1. hexagonal SnTi₄N₂O [P6̄m2]: GGA-PBEsol atomic volume 12 Å3/atom
2. (110)-oriented monoclinic SnCsSb surface [C2/m], t_film = 8.4 Å: HISS electron affinity 3.1 eV
3. In4GaAs5 [R3m], (11-20) surface, 8.5 Å film: PET-OMAD-S (machine-learned potential) surface formation energy 0.5 J m⁻²
4. hexagonal AlB₂ (aluminum diboride) [P6/mmm], (101̄1) surface, t_film = 18.3 Å: r²SCAN (remark: doubtful) E_vac − E_F 4.3 eV